Calculated properties

LiGdMg₁₄Se₁₆ (space group I4/mmm) by DFT-r2SCAN -> calculated electronic band gap 1.28 eV
Nb₉As₂S₁₀ (space group P-62m) by B3LYP -> calculated electronic band gap 0.00 eV
Sr₂ZrSnSi₂O₁₀ (space group Pna2₁) by DFT-HSE06 -> calculated electronic band gap 5.58 eV
LaYI2Cl4 (space group R32) by DFT-HSE06 -> calculated electronic band gap 4.58 eV